(101)-oriented α-cristobalite SiO2 with 4.9 single surface silanol groups per square nanometer, etch step (*CH2)(*O)2SiF + HF(g) + H2O(g) → (*CH2)(*O)SiF2 + *OH + H2O(g) (HF breaking the Si-O back bond, with H2O as the proton's relay; CH2 in place of one of the site's O neighbours), computational cell spanning 1.63 nm² in the surface plane by HSE06-D3(BJ)//r2SCAN+rVV10 with a CCSD(T) cluster correction (remark: not checked against measurements; a better way to the gas may need less) → energy required to desorb the volatile reaction product 0.45 eV